| Compound | Symmetry | Method | Threshold energy for strong absorption (10 per micrometer) [eV] | 589 nm reflectivity [%] | Refractive index n (λ = 589 nm) | k (589 nm) | Refractive index n (λ = 193 nm) | k (193 nm) |
|---|---|---|---|---|---|---|---|---|
| Sb2TeO6 | Ccce | Hartree-Fock | 9.830 | 8.840 | 1.846 | 0.000 | 1.995 | 0.000 |